r²SCAN predicts that Pt7Ni2 (space group P-31m) has a formation energy of -0.09 eV/atom. HISS predicts that a neutral Sr vacancy in SrPt4Ga2 (space group P42/mnm) (28-atom cell) has a density of states within about 0.4 eV of the Fermi level of 0.278 states/eV per atom. PBEsol+DMFT predicts that CsCl-type VRu has a largest lasting moment of a d shell in the paramagnet of 0.451 μB and a largest instantaneous moment of a d shell of 1.888 μB. r2SCAN+D3(BJ)-ATM gives Vac_Sc (q = 0) (next to 3 P and 3 S) in Sc₆P₂S₃O (space group P1̄) (36 atoms/cell) a density of states within about 0.4 eV of the Fermi level of 0.352 states/eV per atom.